| Compound | Symmetry | System | Functional | Result |
|---|---|---|---|---|
| PbCdSe₂ | R3̄m | +3% biaxial strain parallel to (0001), zero out-of-plane strain | PBEsol | elastic strain energy 17.46 meV/atom; avg. in-plane stress (+ = tension) 3.610 GPa |
| Sr2ZnMoO6 | Fm-3m | +2% uniaxial strain along [001] | CHGNet 0.3.0+D3(BJ) (machine-learned potential) | elastic strain energy 1.612 meV/atom; applied uniaxial stress (σ > 0 for tension) 2.103 GPa |